Calculated properties

| crystal | symmetry | case | theory | remark | result | lab value |
|---|---|---|---|---|---|---|
| Ge5Si7 | P1 | neutral Ge vacancy (site 4 of 5), 24-atom cell, Ge-rich | AM05 | doubtful: it includes the strain energy of another functional's geometry | formation energy 2.6 eV | - |
| MnO | R-3m | Cl substituting for O, 1 in 14 | LAK | doubtful: it includes the strain energy of another functional's geometry | energy of substitution 4.7 eV | - |
| Hf4CN2 | I-4m2 | O_N (site 1 of 2), 1 in 10 | MACE-MPA-0 (machine-learned potential) | - | energy of substitution -1.7 eV | - |
| indium(III) antimonide (InSb) | - | - | HSE03 | - | theoretical energy band gap 0.0 eV | band gap 0.18 eV (sphalerite, at Γ) |